DFT-PBEsol run on α-Al2O3(0001) (hydroxylated, bridging OH: 15.3 nm⁻²), band of the bend of OH bonded to two Al (the highest in wavenumber of 3 such; one mode per cell) at the reacting site before the step O-SiMe3* + Al2Me6 → O-Al2Me5* + SiMe4 (earlier: SiMe3(NMe2) binds at O-H and loses NMe2 as HNMe2), 1.4 nm² cell (remark: such values missed their lab check in r2SCAN+rVV10) finished: ω_harm = 938 cm-1
rev-vdW-DF2//r2SCAN+rVV10 run on a-Si3N4 with 4.3 NH2/nm² and 4.3 NH/nm², etch step (*N)3SiF + HF(g) → (*N)2SiF2 + *NH (HF breaking the Si-N back bond, with a neighbouring group of the surface as the proton's relay), at the Si that starts bonded to F at 1.60, N at 1.73, N at 1.76 and N at 1.78 Å, whose 1.78 Å bond breaks, 1.16 nm² cell (remark: not checked against measurements; its edge-sharing tetrahedra may be unusually reactive; one patch of a glass that a learned potential made; one site of one small amorphous model; the surface is metastable, as it has a lower form) finished: energy of the product state with respect to the non-interacting reactants = -1.84 eV
DFT-r2SCAN run on Ga2O3 (amorphous), O atom (bonded to 3 Ga; 3.40 Å from the defect) at interstitial H (charge -1; as a hydroxyl; nearest metals Ga at 2.4 Å, Ga at 2.5 Å, Ga at 2.7 Å, Ga at 3.3 Å and Ga at 3.3 Å) (remark: not checked against measurements; a learned potential made the glass; metals trap two of the electrons; includes a lasting rearrangement of the glass; without the cell's charged background, about 0.2 eV higher per unit of positive charge; with the core hole its sign may differ) finished: O 1s BE shift (initial state only) vs. mean O BE of the defect-free film = -0.41 eV, O 1s BE shift (initial state only, same atom, defective minus pristine) = -0.12 eV
r2SCAN-D4/SMD//B3LYP-D4 run on ethylenediamine-assisted hydrolysis of the Si–O bond in Si(OSiH3)3-OH (SiO2 cluster model) in aqueous solution, 3 further explicit waters, etchant at 1 mol/L, associative path (remark: this method missed its lab check) finished: Gibbs free energy barrier at 25 °C (largest rise from the reactants or any preceding minimum) = 54.4 kJ/mol, log10 of the Eyring rate constant per bond (s⁻¹) at 25 °C and 1 M etchant = 3.3